r2SCAN meta-GGA run on YZr6Sn4 in R-3m finished: bulk modulus = 98 GPa
r²SCAN+rVV10 run on TbH2I in R-3m finished: hole mass (in the ab plane) = 0.29 m_e, hole mass (along c) = 5.8 m_e
HSE06 hybrid DFT run on LiBa2NpO6 in C2/m finished: calculated least direct gap = 2.96 eV, calculated band gap with spin-orbit coupling = 2.61 eV, calculated least direct gap with spin-orbit coupling = 2.61 eV
r²SCAN+U shifted to the HSE06 gap run on FeHfF6 in Immm finished: refractive index at long wavelengths = 1.44, electronic permittivity = 2.08, refractive index at 589 nm = 1.45, birefringence at long wavelengths = 0.009, birefringence at 589 nm = 0.010, Abbe number = 62
r2SCAN meta-GGA run on FeRh3 in P63/mmc finished: states at the Fermi level per eV per atom of its element (Fe 3d) = 0.40, states at the Fermi level per eV per atom of its element (Rh 4d) = 0.69
r2SCAN meta-GGA run on Y3IrIn3Ge2 in P-62m finished: formation energy = -0.82 eV per atom
r2SCAN meta-GGA run on TlIn4S5Br in P21/m finished: mean Bader basin volume (Tl) = 29.6 Å³, mean Bader basin volume (In) = 18.4 Å³, mean Bader basin volume (S) = 28.1 Å³, mean Bader basin volume (Br) = 31.1 Å³
r²SCAN+U run on CaNi4O8 in R-3m finished: Neel temperature = 2.7 K, mean field temperature = 6.6 K, Curie Weiss temperature = -14 K
r2SCAN meta-GGA run on CaPdAl11 in C2/m finished: field gradient Vzz (Ca) = -0.60 ×10²¹ V/m², field gradient's asymmetry (Ca) = 0.90, quadrupole coupling size (Ca) = 0.592 MHz, highest NQR line (Ca) = 0.116 MHz
r²SCAN+U+rVV10 run on CrV3O10 in P-4m2 finished: resistivity times mean free path along worst axis = 264 ×10⁻¹⁶ Ω m², spin polarisation of current = 100 %
r2SCAN meta-GGA run on W3Mo4Cr in P4/mmm finished: volume = 15.3 Å³ per atom
r²SCAN shifted to the HSE06 gap run on Zn2InGaO5 in P6_3/mmc finished: refractive index at long wavelengths = 1.92, electronic permittivity = 3.67, refractive index at 589 nm = 1.96, birefringence at long wavelengths = 0.004, birefringence at 589 nm = 0.002, Abbe number = 22